{"formula": "tetragonal CaScSe2", "sg": "P4/nmm", "case": "(100) face, 4.0 Å thick film", "xc": "r2SCAN", "density of states N(E) averaged over approximately E_F ± 0.2 eV [states/eV per atom]": 0.524}
{"formula": "monoclinic ordered Hf0.4Zr0.6C", "sg": "C2/m", "case": "(100) face, 4.7 Å thick film", "xc": "r2SCAN", "density of states N(E) averaged over approximately E_F ± 0.2 eV [states/eV per atom]": 0.820}
{"formula": "cubic Mn3Ir", "sg": "Pm-3m", "case": "(111) face, 8.2 Å thick film", "xc": "v2-sregTM", "remark": "doubtful", "density of states N(E) averaged over approximately E_F ± 0.2 eV [states/eV per atom]": 1.064, "spin polarization ratio near the Fermi energy [%]": -4.84}
{"formula": "tetragonal LaZr2Ir2", "sg": "I4/mmm", "case": "(100) face, 6.8 Å thick film", "xc": "r2SCAN", "density of states N(E) averaged over approximately E_F ± 0.2 eV [states/eV per atom]": 1.121}